stannite Cu₂HgGeS₄ by AMSET without the carriers' screening of phonons (r2SCAN's bands fitted to HSE06's, with spin-orbit coupling) → fraction of electron scattering due to polar phonons in the pure crystal at 600 K 94 %, AMSET n-type PF_best/PF_worst at 600 K and the optimal doping for the best axis 1.1, (S²σ)_max along the best-performing axis (n-type, T = 600 K, AMSET) 6.0 μW/(cm K²), electron conductivity σn at 600 K (10¹⁹ electrons/cm³, AMSET) 193 S/cm, AMSET-calculated mobility at 600 K for an electron concentration of 10¹⁹ cm⁻³ 121 cm2/V·s
ZrAt2 (P63/mmc), temperature: 600, bands: hse06, carriers: electrons, doping: 19 by AMSET without the carriers' screening of phonons (r2SCAN's bands fitted to HSE06's, with spin-orbit coupling) → fraction of electron scattering due to polar phonons in the pure crystal at 600 K 15 %, electron POP scattering rate at 600 K (undoped crystal) 1.0 per ps, S (AMSET, ne = 10¹⁹ cm⁻³, T = 600 K) -468 uV/K
In1 K1 Sb4 (C2), temperature: 600, bands: hse06, carriers: electrons, doping: 19 by AMSET without the carriers' screening of phonons (r2SCAN's bands fitted to HSE06's, with spin-orbit coupling) → fraction of electron scattering due to polar phonons in the pure crystal at 600 K 83 %, electron POP scattering rate at 600 K (undoped crystal) 63.0 per ps, electron conductivity σn at 600 K (10¹⁹ electrons/cm³, AMSET) 63 S/cm, S (AMSET, ne = 10¹⁹ cm⁻³, T = 600 K) -434 uV/K
chalcopyrite AgGaTe₂, temperature: 600, bands: hse06, carriers: electrons, doping: 19 by AMSET without the carriers' screening of phonons (r2SCAN's bands fitted to HSE06's, with spin-orbit coupling) → fraction of electron scattering due to polar phonons in the pure crystal at 600 K 90 %, electron POP scattering rate at 600 K (undoped crystal) 24.6 per ps, S (AMSET, ne = 10¹⁹ cm⁻³, T = 600 K) -126 uV/K